Q: What does DFT-PBEsol give for monoclinic VNbCa3O8 [Cm, monoclinic] (remark: doubtful: the cell and its end members may not have kept one structure)?
A: The mixing enthalpy with respect to C2/m Ca3V2O8 and C2/m Ca3Nb2O8 is 11.14 meV per atom.